## Cd$_2$HgS$_3$ (#36), (100) slab, slab thickness = 18.6 Å
Stillinger-Weber (force field) results
E$_{surf}$: 0.92 J/m²

## Sr5Ta2Sb2O15 (P3m1)
DFT (PBEsol) results
orientationally averaged effective hole mass (harmonic average): 1.602 m0

## RhBiS$_2$ (#166), neutral S-on-Rh antisite, 28-atom supercell, elemental reference states
SevenNet-l3i5 (machine-learned potential) results
ΔE$_f$: 2.49 eV

## La$_3$ScPd$_{12}$ (#123), neutral Pd monovacancy (site 5 of 5), 32-atom supercell, elemental reference states
MACE-MPA-0 (machine-learned potential) results
ΔE$_f$: 1.41 eV

## Ti2TaGe2 (P4/mbm)
r2SCAN meta-GGA results
density of states within about 0.4 eV of the Fermi energy: 0.453 states/eV per atom
G$_{Hill}$: 98.42 GPa
VRH Young's modulus: 245.8 GPa
elastic modulus C$_{11}$: 318.5 GPa
elastic modulus C$_{12}$: 111.5 GPa
elastic modulus C$_{13}$: 105.3 GPa

## ScPd$_2$Cu, (100)-oriented slab, film thickness ca. 10 Å, Miller indices {110} in the underlying tetragonal lattice, Mn substitution at the outermost Cu positions
DFT (PBEsol) results
density of states within about 0.2 eV of the Fermi energy: 0.616 states/eV per atom
spin polarization near E$_F$: -20.11 %
largest local spin magnetic moment μ$_{spin}$: 4.178 μ_B

## MnFe$_2$CuTe$_4$ (#111)
DFT (PBEsol) results
remark: not the ground state
average volume per atom: 21.9 Å^3/atom

## LuCuIn (#189), (10-10) slab, slab thickness = 6.3 Å
AM05 results
density of states within about 0.2 eV of the Fermi energy: 0.833 states/eV per atom

## HfSb$_2$ (#140), (101) slab, slab thickness = 9.0 Å
r2SCAN+SOC results
remark: doubtful: it includes the strain energy of another functional's geometry
E$_{surf}$: 0.69 J/m²

## GeSi5 (P2/c), neutral Si-on-Ge antisite, 48-atom cell
DFT (PBEsol) results
computed largest spacing between adjacent energy levels near the Fermi level: 0.437 eV
computed energy gap between occupied and unoccupied states: 0.437 eV

## Sc$_2$W$_2$C$_3$ (#12), (001) slab, slab thickness = 5.2 Å
r2SCAN+SOC results
density of states within about 0.2 eV of the Fermi energy: 0.556 states/eV per atom

## hexagonal YGaO$_3$ (#185)
OFR2 results
remark: doubtful: it includes the strain energy of another functional's geometry
E$_f$: -2.85 eV/atom